Computed values

We ran r2SCAN on V4W3Mo [Pmmm] and found that its second-order elastic constant C11 is 390 GPa, its second-order elastic constant C12 is 184 GPa, its second-order elastic constant C13 is 182 GPa, its second-order elastic constant C22 is 333 GPa, its second-order elastic constant C23 is 242 GPa and its second-order elastic constant C33 is 335 GPa.